Calculated properties

optB88-vdW//rev-vdW-DF2 gives dissociation of adsorbed Ir(hfac)(CO)<sub>2</sub> into adsorbed Ir(CF<sub>3</sub>C(O)CC(CF<sub>3</sub>)O)(CO)<sub>2</sub> and adsorbed H on Ir(211) carrying 7.7 preadsorbed NH per nm² (1.82 nm² cell, hfac: hexafluoroacetylacetonate) (remark: the same calculation in rev-vdW-DF2 missed its lab check on clean surfaces' barriers; an adsorbed state may be short-lived; it may split as it lands; the barrier may be far too high, as the path may not begin at the reactant's lowest pose) an activation barrier relative to the adsorbed reactant of 1.66 eV.

DD-PBE0 predicts that the F dopant at the O site of amorphous In-Zn-O with cation ratio In:Zn = 1:3 (mean over sites, Fermi level at the conduction band minimum, against ½F2 and ½O2) (remark: a learned potential made the glass; not checked against measurements; some sites trap no further electrons) has a charged-state formation energy (q = +1) of -0.91 eV.

LAK on r2SCAN geometries predicts that an O atom (bonded to 4 In at 2.11 to 2.22 Å) in amorphous In-Ga oxide (In:Ga = 3:1) (defect-free, quenched sample 7) (remark: such values missed their lab check; a learned potential made the glass) has a C_Q(¹⁷O) of 0.98 MHz.

PBEsol gives the antipolar Pbca polymorph of ZrO<sub>2</sub> containing 6.25% scandium in its cation sublattice and 3.12% chlorine in its anion sublattice (stress-free, one quasi-random Zr30Sc2O62Cl2 cell) (remark: not checked against measurements) a shortest pseudocubic lattice parameter of 5.045 angstrom, a b<sub>pc</sub> (a<sub>pc</sub> ≤ b<sub>pc</sub> ≤ c<sub>pc</sub>) of 5.096 angstrom and a longest pseudocubic axis of 5.273 angstrom.

optB88-vdW//rev-vdW-DF2 predicts that the elementary step SiCl<sub>2</sub>I* → SiCl<sub>2</sub>* + I* at the Si/Ti-terminated (0001) surface of Ti<sub>5</sub>Si<sub>3</sub> (remark: not checked against measurements; the program warned about an electronic state) has an energy change of the surface reaction, each species adsorbed on its own of -1.48 eV.

CCSD(T)//ωB97X-D3(BJ) gives the gas-phase dissociative ionization e⁻ + Se(NH2)(NEt2) → Se(NH2)⁺ + NEt2 + 2 e⁻ (remark: not checked against measurements) a thermochemical threshold at 0 K of 10.49 eV.

optB88-vdW//rev-vdW-DF2 gives the reaction CH3C(O)CHC(CH2)O* → CH3C(O)CHCCH2* + O* on Si-terminated IrSi(011) (axes b < a < c) precovered with 15.3 Si per nm² (1.57 nm² cell) (remark: the same calculation in rev-vdW-DF2 missed its lab check on clean surfaces' barriers; the barrier may be too high, as the path starts above the reactants' lowest state; the surface itself rearranges; the layer is metastable) a TS energy shift, covered minus clean surface, gas-referenced of -0.43 eV.

detailed balance with unit sticking on rev-vdW-DF2 gives BHF<sub>2</sub> adsorbed on the Pt(111) surface (remark: this method missed its lab check on binding energies; some starts fell apart, so it may be short-lived) a log10(k<sub>des</sub>/s⁻¹) at 200 °C of 13.8, a log10(k<sub>des</sub>/s⁻¹) at 300 °C of 13.8 and a log10(k<sub>des</sub>/s⁻¹) at 400 °C of 13.7.

r2SCAN+rVV10//rev-vdW-DF2 predicts that SiH<sub>3</sub>N(CH<sub>3</sub>)<sub>2</sub> on Si-terminated TaSi<sub>2</sub>(10-12) with 11.8 preadsorbed Si atoms per nm² (1.53 nm² cell) (remark: the same calculation in rev-vdW-DF2 missed its lab check on clean surfaces) has an adsorption energy (negative values indicate binding) of -1.22 eV.

r2SCAN gives a Mg<sub>Hf</sub>-Y<sub>Zr</sub> pair in HfZrO<sub>4</sub> (HZO) [Pc] (polar orthorhombic phase, Hf and Zr in alternate (001) planes, charge -1, atom: Y with 8 O at 2.21 to 3.04 Å, part of the defect) a QTAIM atomic charge of Y in the ground state of 2.24 e.

PBEsol + harmonic transition-state theory on rescaled r2SCAN geometries and vibrations gives S migration by the interstitial mechanism in VSi2 [P6222] (on the way S takes a site of Si and pushes that atom out, in the slowest direction, along [001]) (remark: not checked against measurements; an unconverged hop may be higher; most of the impurity would be trapped at vacancies, so a measured diffusivity would be lower; reaching this path from the most stable site may cost more) a log10 of the diffusion coefficient in m²/s at 100 °C of -16.0, a log10 of the diffusion coefficient in m²/s at 400 °C of -11.6, a log10 of the diffusion coefficient in m²/s at 800 °C of -9.6, an apparent activation energy of the diffusion coefficient at 400 °C of 0.72 eV and a log10 of the diffusion pre-exponential factor D<sub>0</sub> (m²/s) at 400 °C of -6.2.

r2SCAN+rVV10 gives the band of the Mo-Cl stretch of Cl bonded to Mo (one mode per cell) at the reacting site after the step MoO2Cl2 → MoOCl2* + O* on bare Co(0001) (0.8 nm² cell) (remark: not checked against measurements; the product may have lower forms) an IR intensity per cell from the dynamic dipole normal to the surface of 22 km/mol.

r2SCAN predicts that an O atom (bonded to 1 In and 3 Zn; 3.54 Å from the defect) at an O vacancy (charge +2; the missing O was bonded to 1 Ga and 3 Zn; nearest metals Ga at 1.8 Å, Zn at 2.0 Å, Zn at 2.3 Å, Zn at 2.5 Å and Ga at 2.9 Å) in amorphous mixed oxide of indium, gallium and zinc in the atomic proportions 1:1:4 (remark: such values missed their lab check; a learned potential made the glass) has a C_Q(¹⁷O) of -1.42 MHz and an EFG asymmetry parameter η of 0.53.

LAK on r2SCAN geometries gives a Ga atom (bonded to 5 O at 1.88 to 2.10 Å) in indium gallium oxide (amorphous, 2 In per 1 Ga) (defect-free, quenched sample 5) (remark: such values missed their lab check; a learned potential made the glass) a C_Q(⁷¹Ga) of -16.5 MHz.

transition-state theory on HSE06-D3(BJ)//r2SCAN+rVV10 gives the reaction O-H* + GeBr4 → O-GeBr3* + HBr (first ligand exchange) on hydroxylated monoclinic-phase HfO<sub>2</sub>(-111) at 2.3 terminal plus 2.3 bridging OH per nm² (1.31 nm² cell) (remark: r2SCAN+rVV10 missed its lab check on barriers; other bonds change too; the products lie above the transition state) a log k (k in s⁻¹) for crossing the barrier from an intermediate, 100 °C of 3.5, a log k (k in s⁻¹) for crossing the barrier from an intermediate, 200 °C of 5.7, a log k (k in s⁻¹) for crossing the barrier from an intermediate, 300 °C of 7.1 and a log k (k in s⁻¹) for crossing the barrier from an intermediate, 400 °C of 8.1.

r2SCAN+rVV10 predicts that isolated W(ads) at step B (triangular microfacet) of Zr(0001) (remark: this method missed its lab check on barriers; the adatom is metastable, as it's lower once it enters or rearranges the surface; it may sink or react before it hops; the slab's magnetism may be an artefact) has an E<sub>a</sub> for hopping on the upper terrace of 0.199 eV, a migration barrier along the step bottom, by hopping of 0.179 eV, a hopping barrier for interlayer transport down the step, measured from the upper-edge site of 2.158 eV, an Ehrlich–Schwoebel barrier for hopping (step-descent saddle energy minus terrace saddle energy) of 0.567 eV, a downhill exchange barrier at the step, from the upper edge of 0.037 eV and a Schwoebel barrier for exchange at the step edge (descent saddle less terrace saddle) of -1.554 eV.